Crystal & Symmetry & Case & Method & Remark & Result \\
\hline
LiF(100) surface & - & reaction Li* + F* + HNMe2(g) → Li(NMe2)* + HF(g) at a top Li atom (originally bonded to 5 F), A = 1.18 nm² per surface cell & r2SCAN+rVV10 & not checked against measurements & reaction energy for uptake of the ligand 2.99 eV \\
amorphous indium gallium zinc oxide with an atomic ratio of In:Ga:Zn = 2:3:1 & - & Ga atom (bonded to 4 O at 1.83 to 1.90 Å), pristine, quenched model 2 & LAK on r2SCAN geometries & such values missed their lab check; a learned potential made the glass & nuclear quadrupole coupling constant C_Q of ⁷¹Ga 10.9 MHz \\
(101)-oriented α-cristobalite SiO$_2$ with a single-silanol surface concentration of 4.9 × 10¹⁴ cm⁻² & - & C atom (in a molecule with no bond to the surface; bonded to H and 2 C; one of 4 alike) of intact adsorbed benzotriazole, areal coverage of 0.61 per square nanometer & r2SCAN on r2SCAN+rVV10 geometries & - & net Bader charge of the carbon atom in the ground state 0.04 e; final-state partial charge on C from Bader analysis, including the charge of the core hole -1.21 e; gain in QTAIM electron population of the adsorbate due to the core hole (exaggerates the charge transfer) 0.06; difference between the highest and lowest initial-state C 1s shifts of like atoms 0.22 eV \\
ionizing collision of an electron with a free BHFCl molecule producing BFCl + H⁺ + 2e & - & - & PBE0-D3(BJ)//ωB97X-D3(BJ) & not checked against measurements & thermodynamic threshold energy at 0 K 17.98 eV \\
Si adatom on a C54 TiSi$_2$(011) slab terminated by Si atoms & - & top atoms shifted to the lowest form found in the cut's own cell, with a the shortest axis and c the longest & PBEsol & the same calculation in r2SCAN missed its lab check on pure metals' adatoms; its lowest form is Si vacancy plus 2 × Si adatom; a lower path may exist; this form of the face wouldn't be stable in equilibrium & migration barrier along [-100] 0.91 eV; diffusion barrier along [-100] measured from the lowest-energy metastable state on the pathway 0.81 eV; migration energy perpendicular to [-100] 1.10 eV; migration energy barrier E$_m$ across [-100] with respect to the path's lowest metastable configuration 1.00 eV \\
wurtzite ZnO & P63mc & C on O's site, charge -1, spin 1/2, about C1 symmetry, nucleus: Zn with 1 C at 1.95 Å and 3 O at 1.98 to 2.04 Å, 1.95 Å from the atom with the most spin & PBEsol on HSE06 geometries & - & ⁶⁷Zn quadrupolar coupling constant C$_Q$ -16.9 MHz; spin density integrated over the atom's Voronoi cell 0.045 electrons \\
Ga$_2$O$_3$ with an amorphous structure & - & Ga atom (neighbours O at 1.83 and 1.91 Å; H at 1.56 Å; nearest metal Ga at 2.70 Å; 1.12 Å from the defect) at an O vacancy holding one H (charge 0; as H on metal; the missing O was bonded to 3 Ga; nearest metals Ga at 1.1 Å, Ga at 1.8 Å, Ga at 3.0 Å, Ga at 3.5 Å and Ga at 3.7 Å) & LAK on r2SCAN geometries & a learned potential made the glass; this form is never the stable one in HSE06 & integrated s spin density within the atom's PAW sphere 0.005 electrons; on-site p spin magnetisation within the PAW radius 0.104 electrons; local d spin magnetization in the PAW sphere 0.020 electrons \\
hydroxylated monoclinic ZrO$_2$(-111) with 4.5 bridging OH nm⁻² & - & reaction O-H* + MoCl5 → O-MoCl4* + HCl at a full inhibitor layer of butylphosphonic acid (bound by BuPO3H2 + OH* → PC4H10O3* + H2O; 4.5 per nm²), 10 Pa gas pressure, 1.33 nm² cell & transition-state theory on r2SCAN+rVV10 & not checked against measurements; from a constrained structure, not a true saddle; the reference layer relaxed to a lower form; with estimated vibrations & lg(A/s⁻¹) for the forward reaction of the adsorbed reactant, T = 400 °C 12.4 \\
N dangling bond (backed by three Si) with added H near the interface of Si3N4 on Si(111) & - & 5.1 Å into the a-Si$_3$N$_4$ from interface 1 & HSE06 & one site in one model; a lower structure may be missing; not checked against measurements & ΔE$_{rxn}$ for passivation (ref. molecular H$_2$, E$_F$ at Si midgap, neg. = exothermic) -0.63 eV \\
cubic BP & - & Ni interstitial (Ni$_{i}$), neutral charge state, defect density 1×10²⁰ cm⁻³ & r2SCAN + T-matrix and Boltzmann transport & this method missed its lab check & mean defect scattering rate of 1.5 THz phonons 0.54 ns⁻¹; mean defect scattering rate of 2 THz phonons 4.2 ns⁻¹; mean defect scattering rate of 3 THz phonons 530 ns⁻¹; mean defect scattering rate of 4 THz phonons 24 ns⁻¹; mean defect scattering rate of 6 THz phonons 20 ns⁻¹; mean defect scattering rate of 8 THz phonons 32 ns⁻¹ \\
SF$_6$ on clean Co(0001) & - & coverage 1.19 per nm², reacted: split into SF4 (on Co) and 2 × F (on Co), 2 S-F bonds opened & vdW-DF2 & the same calculation in r2SCAN+rVV10 missed its lab check; other products may be lower & reactive adsorption energy from the gas (negative if exothermic) -3.71 eV \\
amorphous indium gallium zinc oxide with an atomic ratio of In:Ga:Zn = 5:1:3 & - & O atom (bonded to 3 In and 1 Zn at 2.01 to 2.25 Å), pristine, quenched model 1 & HSE06 on r2SCAN geometries & such values missed their lab check; a learned potential made the glass; the sign means little, as η is near 1 & C_Q(¹⁷O) 1.83 MHz \\